First-principles data

a-InGaZnO<sub>4</sub> cooled at a rate of 270 × 10¹² K/s, In atom (bonded to 4 O at 2.02 to 2.13 Å), melt-quench model no. 1, without defects by r2SCAN (remark: such values missed their lab check, which had only other elements; a learned potential made the glass) → ¹¹⁵In quadrupolar coupling constant C_Q -202 MHz, electric field gradient asymmetry parameter 0.64